First-principles data

compound, symmetry, system, theory, remark, result
aqueous oxidation of the Si-P bond of Si(OH)3-PH2 (a cluster model of phosphorus-doped silicon) by H2O2, -, "extra explicit H2O: 3, etchant: 1 mol/L, reaction type: multistep oxidation", LC-ωPBE-D3(BJ)/SMD//B3LYP-D4, "this method missed its lab check; in ωB97M-V/SMD it lies below a neighboring minimum, so is no barrier from that side", free energy of TS1 (Si–O formation with H transfer) relative to the isolated reactants at 25 °C 72.2 kJ/mol
rutile TiO2, P42/mnm, "Ga on Ti's site next to interstitial H, charge -1, spin 1/2, about C1 symmetry, nucleus: O with 3 Ti at 1.89 to 2.04 Å, 2.04 Å from the atom with the most spin", HSE06, -, smallest-magnitude principal value of the ¹⁷O hyperfine tensor 0.70 MHz; ¹⁷O principal hyperfine coupling constant (middle by magnitude) 7.29 MHz; ¹⁷O A-tensor eigenvalue of largest magnitude 8.50 MHz; core-polarisation term of the isotropic ¹⁷O HFCC -1.01 MHz
subsurface interstitial B under the W(100) surface, -, "1.2 B atoms/nm², most stable site up to 2.15 Å deep", BEEF-vdW on rescaled rev-vdW-DF2 geometries, the same calculation in rev-vdW-DF2 missed its lab check on pure metals; a host atom moved far off its site, E_abs(B) vs. BH3(g) − 3/2 H2(g) (exothermic if < 0) -0.62 eV; energy referenced to boron adsorbed on the surface 1.69 eV
clean (001) face of HfO2 in the monoclinic phase, -, "surface Hf atom (bonded to 6 O; 0.8 Å below the adsorbate-free surface's top heavy atom) beside intact adsorbed SiMe3Cl, surface coverage 0.95 nm⁻²", PBEsol ΔSCF on r2SCAN+rVV10 geometries, "its lab check passed, but had no case like this; the surface is metastable, as it has a lower form; at best metastable, as a reacted form is lower; a bond of the surface opens; less sure for a transition metal in a compound", ΔE_B(Hf 4f7/2) relative to the substrate line -0.18 eV
freestanding (101)-oriented tetragonal HfO2 (P42/nmc) thin film with a thickness of 6 cation layers, -, "orientation referred to a 3.6 Å × 3.6 Å × 5.2 Å cell, uncovered faces, each 45 Å² cell containing 2 Nd in place of central-layer Hf plus 1 O vacancy", r2SCAN+rVV10, not checked against measurements; includes the doped film's leaving its phase, "average change in bond vectors upon doping, cation layer 1 counted inward from the surface, mean over both sides 0.53 angstrom; average change in bond vectors upon doping, cation layer 2 counted inward from the surface, mean over both sides 0.53 angstrom; average change in bond vectors upon doping, cation layer 3 counted inward from the surface, mean over both sides 0.52 angstrom"
clean (-111) face of ZrO2 in the monoclinic phase, -, "surface O atom (bonded to 2 Zr, and to Sn of the adsorbate; 0.1 Å above the adsorbate-free surface's top heavy atom) beside intact adsorbed Sn(NMe2)4, surface coverage 0.75 nm⁻²", r2SCAN ΔSCF on r2SCAN+rVV10 geometries, "its lab check passed, but had no case like this", "O 1s BE (vs. E_vac of the adsorbate-free surface, one-point calibration to experiment) 534.49 eV; ΔE_B(O 1s) relative to the substrate line -0.66 eV; O 1s CLS in the initial-state approximation, relative to the substrate peak -0.61 eV; ΔBE_final(O 1s) vs. substrate peak -0.05 eV"
gas-phase abstraction Mo((CH3)3CN)2(N(CH3)2)2 + CH3 → Mo((CH3)3CN)2(CH3NCH2)(N(CH3)2) + CH4, -, -, PBE0-D3(BJ)//ωB97X-D3(BJ), the same calculation in ωB97M-V missed its lab check on transition metals' reaction enthalpies, Δ_rH(298 K) -72.5 kJ/mol
the reaction AlHI* → AlH* + I* on Al/Cu-terminated θ-CuAl2(101), -, -, r2SCAN+rVV10//rev-vdW-DF2, the same calculation in rev-vdW-DF2 missed its lab check, activation barrier relative to the adsorbed reactant 0.17 eV
beta-silicon nitride, -, "oxygen interstitial neighboring a phosphorus-for-silicon substitution, μ_tot(q = -2) = 1 μB, μ_tot(q = -3) = 0 μB, q = -3 in a metastable atomic configuration", HISS, one charge is never the lowest (negative U); such values missed their lab check, "vertical optical ionization energy, electron to the conduction band, initial charge state -3 3.33 eV; classical (Franck-Condon) emission energy for radiative hole capture at charge -3 3.30 eV"
aqueous cleavage of the Si-O bond of Si(OH)3-OB(OH)3⁻ (a cluster model of borosilicate glass) by HF with HCl, -, "with 3 extra water molecules treated explicitly, 1 mol L⁻¹ preassembled etchant, via an associative pathway", ωB97M-V/SMD//B3LYP-D4, "this method missed its lab check; in ωB97M-V/SMD it lies below a neighboring minimum, so is no barrier from that side", "relative Gibbs energy of TS2 (hydrogen transfer, 25 °C, separated reactants as zero) -13.3 kJ/mol; TS4 Gibbs energy ΔG referenced to the separate reactants at 25 °C (transfer of hydrogen) -13.8 kJ/mol"
amorphous indium gallium zinc oxide with an atomic ratio of In:Ga:Zn = 3:1:1, -, "O atom (bonded to 3 In and 1 Ga at 1.86 to 2.35 Å), quenched, defect-free, sample ID 7", r2SCAN, such values missed their lab check; a learned potential made the glass, NQCC C_Q for ¹⁷O -2.59 MHz; EFG tensor asymmetry 0.21
otherwise H-covered Ge(001)-2×1, -, "reaction SnH3* + H* → SnH2* + H2(g) (elimination from an adsorbed fragment; the group's H leaves with the other site's H) at neighbouring atoms of two dimers in one row (Ge-SnH3 and Ge-H), 2.56 nm² cell", transition-state theory on rev-vdW-DF2//r2SCAN+rVV10, not checked against measurements, common logarithm of the reaction rate constant over the barrier (s⁻¹) at T = 300 °C 1.0; common logarithm of the reaction rate constant over the barrier (s⁻¹) at T = 400 °C 3.0; common logarithm of the reaction rate constant over the barrier (s⁻¹) at T = 500 °C 4.6
amorphous indium gallium zinc oxide with an atomic ratio of In:Ga:Zn = 1:4:1, -, "O atom (bonded to 2 Ga and 1 Zn; 3.50 Å from the defect) at interstitial H (charge -1; as H on metal; nearest metals Ga at 1.6 Å, Zn at 2.4 Å, Ga at 2.8 Å, Zn at 2.9 Å and Ga at 3.0 Å)", r2SCAN, "not checked against measurements; a learned potential made the glass; usually not the lowest form at this charge; without the cell's charged background, about 0.2 eV higher per unit of positive charge; with the core hole its sign may differ", initial-state O 1s core-level shift (CLS) from the mean O binding energy in the defect-free film -0.36 eV; initial-state chemical shift of the O 1s XPS binding energy from the same atom's defect-free value 0.02 eV
antipolar orthorhombic Pbca ZrO2 with cation fractions of 12.5% yttrium and 6.25% tungsten, -, "0 GPa, Zr26Y4W2O64 quasirandom supercell, single configuration", LDA, not checked against measurements, ΔE vs. Pca2_1 -8.9 meV per formula unit
amorphous indium gallium zinc oxide with an atomic ratio of In:Ga:Zn = 1:3:6, -, "O atom (bonded to 1 In and 2 Ga; 3.40 Å from the defect) at an O vacancy with one H 3.7 Å away (charge -1; as H on metal; the missing O was bonded to 1 Ga and 3 Zn; the metals nearest to the vacant site are Ga at 1.3 Å, Ga at 1.7 Å, Zn at 2.3 Å, Zn at 3.3 Å and Zn at 3.4 Å)", r2SCAN, "such values missed their lab check; a learned potential made the glass; metals trap two of the electrons, and in HSE06 such forms are almost never as stable as charge +1", NQCC C_Q for ¹⁷O 5.13 MHz; EFG tensor asymmetry 0.52
reaction of gaseous Pt(CH3)2(cod) with SiH2I2 to give Pt(CH3)(cod)I and SiH2ICH3, -, "cod: 1,5-cyclooctadiene", transition-state theory with Eckart tunneling on ωB97M-V//ωB97X-D3(BJ), "not checked against measurements; part of the path wasn't followed, so the barrier may be higher", "log10 k at 100 °C (high-pressure limit, k in cm³ molecule⁻¹ s⁻¹) -28.9; log10 k at 200 °C (high-pressure limit, k in cm³ molecule⁻¹ s⁻¹) -26.3; log10 k at 300 °C (high-pressure limit, k in cm³ molecule⁻¹ s⁻¹) -24.5; log10 k at 400 °C (high-pressure limit, k in cm³ molecule⁻¹ s⁻¹) -23.3"
bare Ir(111) substrate, -, "ordered monolayer of the phosphonic acid C12H24F3O3P (R-PO(OH)2 → RPO3H* + ½ H2, R = 12,12,12-trifluorododecyl), coverage 3.93 molecules nm⁻², 1 per surface cell", BEEF-vdW on rev-vdW-DF2 geometries, not checked against measurements; a thicker slab probably binds a little more strongly, reaction energy per molecule relative to the uncoated surface and gas-phase molecules (negative = favorable) -1.63 eV
CH3CH(CH3)OH* → CH3CH(CH2)OH* + H* on Mo(110) already carrying 2.7 × 10¹⁴ CH2CHCH2/cm², -, slab cell with a surface area of 1.12 nm², harmonic transition-state theory on RPBE//rev-vdW-DF2, "may be too fast, as any rise to the separated fragments isn't counted; the reactant is unbound in this method, so this means little", "200 °C forward rate constant, log10(k/s⁻¹) 0.6; 300 °C forward rate constant, log10(k/s⁻¹) 2.6; 400 °C forward rate constant, log10(k/s⁻¹) 4.1"
α-cristobalite SiO2(101) with 4.9 single silanols per nm², -, "band of the O-H stretch of weakly hydrogen-bonded OH bonded to Hf and Si (one mode per cell) at the reacting site after the step O-HfCl3* + H → O-HfCl2* + HCl (earlier: HfCl4 binds at O-H and loses Cl as HCl), 1.6 nm² cell", PBEsol, such values missed their lab check in r2SCAN+rVV10; the product may have lower forms, harmonic vibrational wavenumber ν̃ 3362 cm⁻¹
Rh(Me-amd)(CO)2(ads) → Rh(CH3NC(CH3)NCH2)(CO)2(ads) + H(ads) on the Rh(111) surface precovered with 10.2 O atoms per nm², -, "1.57 nm² cell, Me-amd: N,N'-dimethylacetamidinate", harmonic transition-state theory on rev-vdW-DF2, "this method missed its lab check on clean surfaces' barriers; any barrier to entering the layer is left out; may be too fast, as any rise to the separated fragments isn't counted", "log10 of the reactive sticking probability at 300 °C, assuming no blocking by the layer 0.0"
a-Al2O3-coated a-InGaZn4O7, -, O atom (bonded to 3 Al at 1.80 to 1.83 Å; 4.6 Å from the defect's centre; 0.2 Å into the amorphous Al2O3 from the interface) at an O vacancy (charge 0; 2.2 Å into the amorphous InGaZn4O7 from the interface) in a stack, r2SCAN ΔSCF on HSE06 geometries, atoms' shifts narrowly missed their lab check; one small model of the interface, defect-induced shift in the O 1s binding energy of the same atom -0.03 eV
amorphous indium gallium zinc oxide with an atomic ratio of In:Ga:Zn = 2:1:1, -, "O atom (neighbours Zn at 1.95 Å (which has 4 O), In at 2.16 Å (6 O), In at 2.18 Å (6 O), In at 2.24 Å (5 O)), sample 6, generated by quenching, no defect introduced, smeared by 1 eV, energy axis anchored to the peak position measured for ZnO", r2SCAN with a full core hole, such values missed their lab check; a learned potential made the glass, O K-edge absorption onset at a cross section of 0.25 Mb 531.86 eV; O K-edge absorption centroid position in the 528–548 eV window 538.41 eV; energy position of peak 1 of 4 in the O K-edge X-ray absorption near-edge structure 533.3 eV; position of the 2nd of 4 oxygen K-edge absorption peaks 536.7 eV; O K-edge absorption peak energy (3rd of 4 peaks) 540.4 eV; O K-edge XAS peak position (4th of 4 peaks) 546.7 eV
Al1 Lu1 Si1, "Cmcm, orthorhombic", -, LAK, not checked against measurements, ballistic conductance per unit area across the (001) plane 0.371 ×10¹⁵ S/m²; ballistic conductance per unit area across the (100) plane 0.531 ×10¹⁵ S/m²; ballistic conductance per unit area across the (010) plane 0.288 ×10¹⁵ S/m²; ballistic conductance per unit area across the (110) plane 0.504 ×10¹⁵ S/m²; ballistic conductance per unit area across the (101) plane 0.474 ×10¹⁵ S/m²; ballistic conductance per unit area across the (011) plane 0.363 ×10¹⁵ S/m²
clean RuO2(110), -, "ordered monolayer of the phosphonic acid C18H39O3P (R-PO(OH)2 → RPO3H* + H*, R = octadecyl, H* on a surface anion), coverage 5.1 molecules nm⁻², 2 per surface cell", BEEF-vdW on rev-vdW-DF2 geometries, not checked against measurements; r2SCAN+rVV10's magnetism here may be an artefact, surface work function prior to functionalisation 5.78 eV
amorphous GaZnO_x (Ga/Zn = 1/5), -, "Ga atom (bonded to 4 O; 2.98 Å from the defect) (the lower in coupling of 2 such) at interstitial H (charge -1; as H on metal; nearest metals Zn at 1.6 Å, Zn at 1.7 Å, Zn at 2.7 Å, Zn at 2.9 Å and Zn at 3.0 Å)", LAK on r2SCAN geometries, such values missed their lab check; a learned potential made the glass; usually not the lowest form at this charge; includes a lasting rearrangement of the glass, ⁷¹Ga quadrupole coupling constant (C_Q) 6.6 MHz
dissociation of adsorbed Al(CH3)2Cl into Al(CH3)2* and Cl* on the Al/Ni-terminated (110) surface of NiAl at a Cl precoverage of 7.5 nm⁻², -, slab cell with a surface area of 0.94 nm², harmonic transition-state theory on r2SCAN+rVV10//rev-vdW-DF2, "the same calculation in rev-vdW-DF2 missed its lab check on clean surfaces' barriers; no saddle was found on the path; may be too fast, as any rise to the separated fragments isn't counted", "log10 of the reactive sticking probability at 300 °C, assuming no blocking by the layer -10.8"
palladium silicide (Pd2Si), "P-62m, hexagonal", "molybdenum-for-palladium substitution, lowest-energy inequivalent site, rich limits bounded by the elemental phases or spontaneous vacancy formation, competing compounds not considered", PBEsol on r2SCAN geometries, not checked against measurements, "solution energy of Mo under Pd-rich conditions, relative to bulk Mo 1.83 eV; solution energy of Mo under Si-rich conditions, relative to bulk Mo 0.68 eV"
HfZrO4, Pc, "La on Zr's site next to W on Hf's site, polar orthorhombic phase, Hf and Zr in alternate (001) planes, charge 0, spin 1/2, about C1 symmetry, nucleus: La with 8 O at 2.29 to 2.89 Å, part of the defect, 3.74 Å from the atom with the most spin", HSE06, -, spin-up minus spin-down electron count in the atom's Voronoi cell 0.000 electrons
amorphous InZnO_x (In/Zn = 1/1), -, "In atom (bonded to 5 O; to 6 O without the defect; 2.32 Å from the defect) at an O vacancy (charge +2; the missing O was bonded to 2 In and 2 Zn; nearest metals Zn at 2.1 Å, Zn at 2.2 Å, In at 2.3 Å, In at 2.8 Å and In at 3.3 Å)", r2SCAN, "such values missed their lab check, which had only other elements; a learned potential made the glass", ¹¹⁵In quadrupolar coupling constant C_Q 140 MHz; EFG tensor asymmetry 0.58
gaseous AlMe(NC4H8), -, name: methyl(pyrrolidino)aluminium, ωB97M-V//ωB97X-D3(BJ), not checked against measurements, adiabatic electron affinity (AEA) 1.11 eV
atomic I on mixed-terminated (Ni/Si) NiSi(111) precovered with 8.6 CO species per nm², -, slab cell with a surface area of 1.16 nm², optB88-vdW//rev-vdW-DF2, "the same calculation in rev-vdW-DF2 missed its lab check on clean surfaces; the surface itself rearranges; the layer rearranges into a higher form than its reference, and a lower one may exist", energy of adsorption (negative = exothermic) -2.29 eV; weakening of adsorption relative to the clean surface (positive if weaker) 0.51 eV
bare wurtzite ZnO(10-10), -, "C atom (in C2H5Zn; bonded to 2 H, C and Zn) of the adsorbed product of the step ZnEt2 → ZnEt* + Et*, coverage 0.75 per nm²", PBEsol ΔSCF on r2SCAN+rVV10 geometries, "its lab check passed, but had no case like this; the product may have lower forms", "C 1s BE (vs. E_vac of the adsorbate-free surface, one-point calibration to experiment) 289.36 eV"